{"formula": "tetragonal SrPbCo4C4", "sg": "I422, no. 97", "xc": "HSE", "density of states within about 0.2 eV of the Fermi level [states/eV per atom]": 0.284}
{"formula": "tetragonal Zr2CoAu3", "sg": "P4mm, no. 99", "xc": "r²SCAN", "density of states within about 0.2 eV of the Fermi level [states/eV per atom]": 0.336, "spin polarisation near the Fermi level [%]": 5.93, "largest spin moment on one atom [μB]": 1.382}
{"formula": "orthorhombic Ni4Ru3Al", "sg": "Pmmm, no. 47", "case": "+0.75% equibiaxial strain in (001)", "xc": "r²SCAN", "density of states within about 0.2 eV of the Fermi level [states/eV per atom]": 1.137, "energy relative to the unstrained cell [meV/atom]": 1.237, "mean in-plane stress, positive in tension [GPa]": 2.108}
{"formula": "TaNbPd4", "sg": "Cmmm", "case": "+2% biaxial strain in the (001) plane, other dimensions held", "xc": "HSE", "density of states within about 0.2 eV of the Fermi level [states/eV per atom]": 0.359, "energy relative to the unstrained cell [meV/atom]": 19.38, "mean in-plane stress, positive in tension [GPa]": 9.260}
{"formula": "ZrRuCo4", "sg": "F-43m", "case": "+1% biaxial strain in the (001) plane", "xc": "BEEF-vdW", "density of states within about 0.2 eV of the Fermi level [states/eV per atom]": 1.089, "spin polarisation near the Fermi level [%]": -61.69, "largest spin moment on one atom [μB]": 1.492}
{"formula": "SrRh4P3", "sg": "P4/mmm", "case": "+1.2% shear strain between [110] and [001]", "xc": "optB88-vdW", "density of states within about 0.2 eV of the Fermi level [states/eV per atom]": 0.355}
{"formula": "tetragonal Ni3Ga", "sg": "I4/mmm, no. 139", "case": "+1.5% strain along the [110] axis, no transverse cell relaxation", "xc": "HSE", "density of states within about 0.2 eV of the Fermi level [states/eV per atom]": 0.470, "mean Fermi velocity [10⁵ m/s]": 4.588, "energy relative to the unstrained cell [meV/atom]": 2.061, "uniaxial stress, positive in tension [GPa]": 3.859}
{"formula": "monoclinic PdAgBr6", "sg": "C2/m, no. 12", "case": "+1.5% equibiaxial strain in (001)", "xc": "TASK", "density of states within about 0.2 eV of the Fermi level [states/eV per atom]": 0.353}
{"formula": "BaSrRu2O6", "sg": "Imm2", "case": "+1.5% uniaxial strain along [001], other dimensions held", "xc": "MS-PBEl", "density of states within about 0.2 eV of the Fermi level [states/eV per atom]": 0.247, "spin polarisation near the Fermi level [%]": -90.46, "largest spin moment on one atom [μB]": 1.378}
{"formula": "L10 MnPd", "xc": "GGA-PBEsol", "remark": "not the ground state; doubtful", "density of states within about 0.2 eV of the Fermi level [states/eV per atom]": 0.462}
{"formula": "Mo3CrAl2C2", "sg": "P3m1", "xc": "rSCAN", "density of states within about 0.2 eV of the Fermi level [states/eV per atom]": 0.581}
{"formula": "FeNi5", "sg": "P4/mmm", "case": "+3% biaxial strain in the (001) plane, other dimensions held", "xc": "GGA-PBEsol", "density of states within about 0.2 eV of the Fermi level [states/eV per atom]": 1.335, "spin polarisation near the Fermi level [%]": -73.38, "largest spin moment on one atom [μB]": 2.699, "energy relative to the unstrained cell [meV/atom]": 26.58, "mean in-plane stress, positive in tension [GPa]": 12.54}
{"formula": "trigonal Co3Pt2Ni", "sg": "P3m1, no. 156", "xc": "r²SCAN", "density of states within about 0.2 eV of the Fermi level [states/eV per atom]": 0.743, "spin polarisation near the Fermi level [%]": -59.14, "largest spin moment on one atom [μB]": 2.143}
{"formula": "tetragonal ZrCoGa5", "sg": "P4/mmm, no. 123", "case": "at the lattice parameters of LuCoGa5", "xc": "GGA-PBEsol", "density of states within about 0.2 eV of the Fermi level [states/eV per atom]": 0.385}
{"formula": "Zr6CrSb2", "sg": "P-62m", "case": "-1.5% uniaxial strain along [1-100]", "xc": "HISS", "density of states within about 0.2 eV of the Fermi level [states/eV per atom]": 0.400, "energy relative to the unstrained cell [meV/atom]": 2.269, "uniaxial stress, positive in tension [GPa]": -2.405}
{"formula": "tetragonal TiNbO4", "sg": "I-4m2, no. 119", "case": "+6.75% shear deformation between [100] and [001]", "xc": "LDA", "density of states within about 0.2 eV of the Fermi level [states/eV per atom]": 0.704, "spin polarisation near the Fermi level [%]": 43.88, "largest spin moment on one atom [μB]": 0.288}
{"formula": "MoTaS2Se2", "sg": "P-6m2", "case": "+0.8% biaxial strain in the (0001) plane", "xc": "rev-vdW-DF2", "density of states within about 0.2 eV of the Fermi level [states/eV per atom]": 0.499, "energy relative to the unstrained cell [meV/atom]": 1.691, "mean in-plane stress, positive in tension [GPa]": 1.798}
{"formula": "hexagonal GeS2", "sg": "P63/mmc, no. 194", "xc": "r²SCAN+D3(BJ)", "density of states within about 0.2 eV of the Fermi level [states/eV per atom]": 0.379, "energy relative to the P3121 structure [meV/atom]": 424.2}
{"formula": "anti-NiAs-type NbN", "case": "+2.25% shear deformation between [0001] and [1-100]", "xc": "LAK", "density of states within about 0.2 eV of the Fermi level [states/eV per atom]": 0.166, "mean Fermi velocity [10⁵ m/s]": 4.509}
{"formula": "L12 HfPt3", "xc": "HSE", "density of states within about 0.2 eV of the Fermi level [states/eV per atom]": 0.045}
{"formula": "trigonal Ti2MoSe2Te4", "sg": "P3m1, no. 156", "xc": "rev-vdW-DF2", "density of states within about 0.2 eV of the Fermi level [states/eV per atom]": 0.511}
{"formula": "rhombohedral Co3Ni", "sg": "R-3m, no. 166", "case": "+1.5% equibiaxial strain in (0001)", "xc": "LDA+SOC", "density of states within about 0.2 eV of the Fermi level [states/eV per atom]": 1.207, "largest spin moment on one atom [μB]": 1.563, "largest orbital moment on one atom, in size [μB]": 0.071}
{"formula": "orthorhombic MnCoBi3", "sg": "Cmmm, no. 65", "xc": "rev-vdW-DF2", "density of states within about 0.2 eV of the Fermi level [states/eV per atom]": 0.609, "spin polarisation near the Fermi level [%]": -5.66, "largest spin moment on one atom [μB]": 3.655}
{"formula": "tetragonal Sc4RhAg3", "sg": "P4/mmm, no. 123", "xc": "rev-vdW-DF2", "density of states within about 0.2 eV of the Fermi level [states/eV per atom]": 0.891}
{"formula": "tetragonal SrCuO2", "case": "under uniaxial strain of -0.75% in the [001] direction", "xc": "HISS", "density of states within about 0.2 eV of the Fermi level [states/eV per atom]": 0.135, "energy relative to the unstrained cell [meV/atom]": 0.398, "uniaxial stress, positive in tension [GPa]": -1.361}
{"formula": "hcp Cu", "case": "+3% equibiaxial strain in (0001)", "xc": "GGA-PBEsol", "density of states within about 0.2 eV of the Fermi level [states/eV per atom]": 0.322, "mean Fermi velocity [10⁵ m/s]": 9.568, "energy relative to the unstrained cell [meV/atom]": 17.99, "mean in-plane stress, positive in tension [GPa]": 7.942}
{"formula": "trigonal AgInTe2", "sg": "P3m1, no. 156", "case": "-1.6% equibiaxial strain in (0001)", "xc": "r²SCAN", "density of states within about 0.2 eV of the Fermi level [states/eV per atom]": 0.119}
{"formula": "monoclinic CuAsSe4", "sg": "C2/m, no. 12", "xc": "HSE", "density of states within about 0.2 eV of the Fermi level [states/eV per atom]": 0.414}
{"formula": "orthorhombic RbBiH6", "sg": "Pmmm, no. 47", "case": "at 2.5 GPa", "xc": "rVV10", "density of states within about 0.2 eV of the Fermi level [states/eV per atom]": 0.204}
{"formula": "YHfNi2", "sg": "P4/mmm", "case": "on the lattice of YHfIr2", "xc": "WC", "density of states within about 0.2 eV of the Fermi level [states/eV per atom]": 0.730, "mean Fermi velocity [10⁵ m/s]": 3.853}
{"formula": "A15 Nb3Si", "sg": "Pm-3n", "case": "+0.8% uniaxial strain along [001]", "xc": "GGA-PBEsol", "density of states within about 0.2 eV of the Fermi level [states/eV per atom]": 1.315, "energy relative to the unstrained cell [meV/atom]": 0.816, "uniaxial stress, positive in tension [GPa]": 2.009}
{"formula": "orthorhombic V2MoPb", "sg": "Ama2, no. 40", "xc": "GGA-PBEsol", "density of states within about 0.2 eV of the Fermi level [states/eV per atom]": 0.562}